Computed values

transition-state theory on optB88-vdW//r2SCAN+rVV10 predicts that the reaction O-H* + benzaldehyde → O-(benzaldehyde·H)* on methylated amorphous SiO2 (a model of SiOCH), with 2.8 Si-CH3 and 1.4 OH per nm² (1.45 nm² cell, gas at 10 Pa) (remark: r2SCAN+rVV10 missed its lab check on sticking probabilities; a lower, reacted state exists; one patch of a glass that a learned potential made; the product can fall back, so it assumes a further step that takes 1 s; the slab may have a lower form) has a log10 of the net rate per site in s⁻¹, ignoring competing reactions (150 °C) of -8.3, a log10 of the net rate per site in s⁻¹, ignoring competing reactions (250 °C) of -9.4, a log10 of the net rate per site in s⁻¹, ignoring competing reactions (350 °C) of -10.2 and a log10 of the net rate per site in s⁻¹, ignoring competing reactions (450 °C) of -10.7.